Calculated properties

| crystal | theory | remark | calculated electronic gap not counting tail states [eV] |
|---|---|---|---|
| amorphous As35Ge10Se35.8Te19.2 | DFT-HSE06 | a learned potential made the glass | 1.835 |
| amorphous Ge29Ga6Te65 | DFT-HSE06 | a learned potential made the glass | 1.218 |
| amorphous Si–As–Se (16 at.% Si, 28 at.% As and 56 at.% Se) | DFT-HSE06 | a learned potential made the glass | 2.574 |
| amorphous Ge–Si–Se (33 at.% Ge, 19 at.% Si and 48 at.% Se) | DFT-HSE06 | a learned potential made the glass | 1.889 |
| amorphous Sb–Te–Se (25 at.% Sb, 66 at.% Te and 9 at.% Se) | DFT-HSE06 | a learned potential made the glass | 1.110 |
| amorphous Ge–Si–As–Se (33 at.% Ge, 8 at.% Si, 14 at.% As and 45 at.% Se) | DFT-HSE06 | a learned potential made the glass | 1.933 |
| amorphous Ge–Sb–Te (37 at.% Ge, 17 at.% Sb and 46 at.% Te) | DFT-HSE06 | a learned potential made the glass | 1.231 |
| amorphous Sb–Te (24 at.% Sb and 76 at.% Te) | DFT-HSE06 | a learned potential made the glass | 1.044 |
| amorphous Ga–Sb–Te–Se (7 at.% Ga, 20 at.% Sb, 57.7 at.% Te and 15.3 at.% Se) | DFT-HSE06 | a learned potential made the glass | 1.302 |
| amorphous Si–Sb–Te (12 at.% Si, 11 at.% Sb and 77 at.% Te) | DFT-HSE06 | a learned potential made the glass | 1.311 |
| amorphous Si–As–Se–S (8 at.% Si, 43 at.% As, 26.9 at.% Se and 22.1 at.% S) | DFT-HSE06 | a learned potential made the glass | 2.391 |
| amorphous As–Sb–Te–S (32 at.% As, 15 at.% Sb, 29.7 at.% Te and 23.3 at.% S) | DFT-HSE06 | a learned potential made the glass | 1.702 |
| amorphous Si–Te–Se (18 at.% Si, 20.5 at.% Te and 61.5 at.% Se) | DFT-HSE06 | a learned potential made the glass | 2.077 |
| amorphous GeAsSe (atomic ratio Ge:As:Se = 20:10:70) | DFT-HSE06 | a learned potential made the glass | 2.337 |
| amorphous Ge–Si–Te–Se (19 at.% Ge, 12 at.% Si, 35.2 at.% Te and 33.8 at.% Se) | DFT-HSE06 | a learned potential made the glass | 1.701 |
| amorphous Si–As–Te–Se (9 at.% Si, 17 at.% As, 34.8 at.% Te and 39.2 at.% Se) | DFT-HSE06 | a learned potential made the glass | 1.701 |